First-principles data

Task: estimate the SevenNet-0 (machine-learned potential) result for YMn3Al9 (space group No. 12).
Answer: bulk modulus 88 GPa

Task: estimate the r²SCAN result for Sr2MgHg3 (space group Cm).
Answer: bulk modulus 36 GPa

Q: What does r²SCAN give for Sc4AsTe4 (space group C2/m)?
A: The bulk modulus is 52 GPa.

Task: estimate the GAM result for Y4NO3 (space group No. 221).
Answer: bulk modulus 135 GPa

Q: What does r²SCAN give for MgHg2Se3 (space group No. 9)?
A: The bulk modulus is 50 GPa.

Q: What does MACE-MPA-0 (machine-learned potential) give for ZrAg2Ga (space group No. 225)?
A: The bulk modulus is 117 GPa.

Q: What does MACE-MPA-0 (machine-learned potential) give for Ni2CuIn4 (space group R-3m) (on the lattice of Ni2CuSn4)?
A: The bulk modulus is 72 GPa.

Task: estimate the PBEsol result for CaLaAuCu (space group No. 216).
Answer: bulk modulus 63 GPa

Task: estimate the HSE06 result for GdYIn2Al4 (space group No. 123).
Answer: bulk modulus 71 GPa

Q: What does r²SCAN give for CaIr2Al7 (space group No. 139)?
A: The bulk modulus is 99 GPa.

Task: estimate the r²SCAN result for AgGe2P3 (space group No. 44).
Answer: bulk modulus 78 GPa

Q: What does HSE06 give for Cs2CdTiO4 (space group No. 82)?
A: The bulk modulus is 46 GPa.